First-principles data

Formula & System & Theory & Remark & Result \\
\hline
the reaction CCHCHCCCO* → CCHCHCC* + CO* on Mo(111) & - & optB88-vdW//rev-vdW-DF2 & the same calculation in rev-vdW-DF2 missed its lab check; the barrier may be too low, as DFT didn't follow the whole path & activation energy from the adsorbed reactant 0.65 eV \\
reaction Ru(C2H5)Cp(CO)2* → Ru(C2H5)(CO)2* + (Cp)* on Ru(10-15) & - & r²SCAN+rVV10//rev-vdW-DF2 & the same calculation in rev-vdW-DF2 missed its lab check; an earlier saddle may be higher; only an estimate, as no saddle converged & activation energy from the adsorbed reactant 0.71 eV; energy of the activated complex relative to the reactant in the gas phase -3.31 eV \\
CH₂CNH* → CH₂CN* + H* on the Si-terminated NiSi₂(111) surface & - & rev-vdW-DF2 & this method missed its lab check & activation energy from the adsorbed reactant 1.57 eV; energy of the activated complex relative to the reactant in the gas phase -0.45 eV \\
the reaction AlCl4* → AlCl3* + Cl* on Al-terminated RuAl(100) & - & r²SCAN+rVV10//rev-vdW-DF2 & the same calculation in rev-vdW-DF2 missed its lab check & activation energy from the adsorbed reactant 0.28 eV \\
the reaction Al(iPr-amd)(CH3)2* → Al(CH3)2* + iPr-amd* on Al/Co-terminated CoAl(110) & iPr-amd: N,N'-diisopropylacetamidinate & RPBE//rev-vdW-DF2 & the reactant is unbound in this method, so this means little & activation energy from the adsorbed reactant 0.01 eV \\
the reaction C2* → 2 C* on Al-terminated θ-CuAl2(001) & - & RPBE//rev-vdW-DF2 & the saddle has no imaginary mode on a rigid slab & activation energy from the adsorbed reactant 2.04 eV \\
reaction Ir(C2H4)2(acac)* → Ir(C2H4)(acac)* + C2H4* on Ir(211) & acac: acetylacetonate & r²SCAN+rVV10//rev-vdW-DF2 & the same calculation in rev-vdW-DF2 missed its lab check; it probably has a faster way to split; DFT didn't follow the whole path & activation energy from the adsorbed reactant 0.33 eV; energy of the activated complex relative to the reactant in the gas phase -3.59 eV \\
the reaction dmap* → CH3N(CH3)CH2C(CH3)O* + H* on Ni/Si-terminated NiSi(111) & dmap: 1-dimethylamino-2-propoxide & rev-vdW-DF2 & this method missed its lab check & activation energy from the adsorbed reactant 1.37 eV \\
cyclo[CH(SiH)CHCHCHCH]* ⟶ (Cp)* + SiH* on CoSi(100) with mixed Co/Si termination & - & optB88-vdW//rev-vdW-DF2 & the same calculation in rev-vdW-DF2 missed its lab check & activation energy from the adsorbed reactant 0.69 eV \\
CH₃N* decomposition to CH₃* + N* on the mixed N–Ti termination of TiN(100) & - & RPBE//rev-vdW-DF2 & - & activation energy from the adsorbed reactant 3.01 eV \\
reaction Rh(C2H4)(Cp)* → Rh(Cp)* + C2H4* on Rh(211) & - & rev-vdW-DF2 & this method missed its lab check & activation energy from the adsorbed reactant 0.31 eV \\
fragmentation of surface-bound Mo(HBr)N into surface-bound MoN and HBr on the (001) face of beta-Mo₂N terminated by molybdenum and nitrogen & - & RPBE//rev-vdW-DF2 & - & activation energy from the adsorbed reactant 0.37 eV \\
elementary step CH₂OH* → CHOH* + H* at the Al/Sc-terminated (111) surface of Al₃Sc & - & rev-vdW-DF2 & this method missed its lab check & activation energy from the adsorbed reactant 1.19 eV \\
reaction AlH(Cp)* → AlH* + (Cp)* on Al/Rh-terminated RhAl(110) & - & r²SCAN+rVV10//rev-vdW-DF2 & the same calculation in rev-vdW-DF2 missed its lab check & activation energy from the adsorbed reactant 0.35 eV \\
reaction ZrCl2* → ZrCl* + Cl* on Si-terminated ZrSi2(021) (axes c < a < b) & - & RPBE//rev-vdW-DF2 & the barrier may be too low, as DFT didn't follow the whole path & activation energy from the adsorbed reactant 0.60 eV \\
SiBrI* → SiI* + Br* on the Si-terminated TaSi₂(101̄2) surface & - & RPBE//rev-vdW-DF2 & - & activation energy from the adsorbed reactant 0.21 eV \\
the reaction Al(C2H5)2(acac)* → Al(C2H5)(acac)* + C2H5* on Al/Ir-terminated IrAl(110) & acac: acetylacetonate & r²SCAN+rVV10//rev-vdW-DF2 & the same calculation in rev-vdW-DF2 missed its lab check; a bond is so stretched that an adsorbate may be little more than its pieces & activation energy from the adsorbed reactant 0.32 eV \\
elementary step *CH₂N → *CH₂ + *N on the Hf/N-terminated (100) facet of HfN & - & r²SCAN+rVV10//rev-vdW-DF2 & the same calculation in rev-vdW-DF2 missed its lab check; the program warned about an electronic state & activation energy from the adsorbed reactant 1.50 eV \\
SiHCl₂* dissociation to SiCl₂* + H* at the (111) surface of nickel & - & RPBE//rev-vdW-DF2 & the saddle is mainly another motion than the bond's breaking; the top lies below the separated reactants or products & activation energy from the adsorbed reactant -0.06 eV \\
NbCl₅* → NbCl₄* + Cl* on the Si-terminated NbSi₂(101̄2) surface & - & optB88-vdW//rev-vdW-DF2 & the same calculation in rev-vdW-DF2 missed its lab check; the surface itself rearranges; it probably has a faster way to split & activation energy from the adsorbed reactant 0.25 eV; energy of the activated complex relative to the reactant in the gas phase -2.19 eV \\
formation of SiH* and an adsorbed bromine atom from SiHBr* on silicon-terminated C49-type TiSi₂(021) (Miller indices for a < c < b) & - & RPBE//rev-vdW-DF2 & - & activation energy from the adsorbed reactant 0.19 eV \\
reaction cyclo[CH2CH2CH2CH2CH]* → cyclo[CH2CH2CH2CHCH]* + H* on N-terminated ε-TaN(10-11) & - & r²SCAN+rVV10//rev-vdW-DF2 & the same calculation in rev-vdW-DF2 missed its lab check & activation energy from the adsorbed reactant 0.40 eV \\
the reaction cyclo[CH(SiH)CHCHCHCH]* → (Cp)* + SiH* on Si-terminated Mo3Si(110) & - & rev-vdW-DF2 & this method missed its lab check & activation energy from the adsorbed reactant 0.50 eV \\
reaction OH* → H* + O* on Si-terminated tetragonal MoSi2(112) precovered with 12.1 O per nm² & surface cell area 1.24 nm² & optB88-vdW//rev-vdW-DF2 & the same calculation in rev-vdW-DF2 missed its lab check on clean surfaces' barriers; the surface itself rearranges; the layer rearranges into a higher form than its reference, and a lower one may exist; the layer has a lower arrangement that the search missed; the barrier may be too high, as the path starts above the reactants' lowest state; may include a further rebuilding of the surface & activation energy from the adsorbed reactant 2.13 eV; reverse activation barrier from the separately adsorbed products 1.20 eV \\
the reaction CCHN* → CHC* + N* on Al/Ni-terminated NiAl(110) & - & RPBE//rev-vdW-DF2 & - & activation energy from the adsorbed reactant 1.33 eV \\
CH₃CH(CH₃)N* dissociation to CH₃C(CH₃)N* + H* at the (111) surface of copper & - & rev-vdW-DF2 & this method missed its lab check & activation energy from the adsorbed reactant 0.96 eV \\
the reaction CH2C* → CH2* + C* on W(110) & - & r²SCAN+rVV10//rev-vdW-DF2 & the same calculation in rev-vdW-DF2 missed its lab check & activation energy from the adsorbed reactant 1.17 eV \\
AlCl₂F* → AlCl₂* + F* on the Al-terminated Al₃Ta(110) surface & - & RPBE//rev-vdW-DF2 & - & activation energy from the adsorbed reactant 0.67 eV; energy of the activated complex relative to the reactant in the gas phase -0.94 eV \\
the reaction CCC* → C2* + C* on Al-terminated Al3Ti(110) & - & r²SCAN+rVV10//rev-vdW-DF2 & the same calculation in rev-vdW-DF2 missed its lab check; the surface itself rearranges; the barrier may be too low, as DFT didn't follow the whole path & activation energy from the adsorbed reactant 2.62 eV \\
CH₃CH₂CH₂* → CH₃CHCH₂* + H* step on the Si-terminated RhSi(011) slab (MnP prototype, axes b < a < c) & - & rev-vdW-DF2 & this method missed its lab check & activation energy from the adsorbed reactant 1.20 eV \\
reaction Al(N(CH3)2)2(CH3)* → Al(N(CH3)2)2* + CH3* on Al-terminated γ-TiAl(110) & - & r²SCAN+rVV10//rev-vdW-DF2 & the same calculation in rev-vdW-DF2 missed its lab check; the saddle has no imaginary mode on a rigid slab; the slab's lower magnetic state isn't used & activation energy from the adsorbed reactant 0.78 eV; energy of the activated complex relative to the reactant in the gas phase -2.09 eV \\
reaction HiPr-amd* → iPr-amd* + H* on Si-terminated CoSi2(111) & HiPr-amd: N,N'-diisopropylacetamidine, iPr-amd: N,N'-diisopropylacetamidinate & optB88-vdW//rev-vdW-DF2 & the same calculation in rev-vdW-DF2 missed its lab check; the barrier may be too low, as DFT didn't follow the whole path & activation energy from the adsorbed reactant 0.90 eV; energy of the activated complex relative to the reactant in the gas phase -0.77 eV \\